formula & symmetry & case & functional & wavenumber of the lowest-lying optical phonon at the Brillouin zone centre (negative if imaginary) [1/cm] \\
\hline
Hg$_{4}$SiGe$_{3}$Te$_{4}$ & P3m1, #156 & biaxial ε$_{∥}$ = -0.75%, (0001) plane & PET-OMat-S (machine-learned potential) & 35.46 \\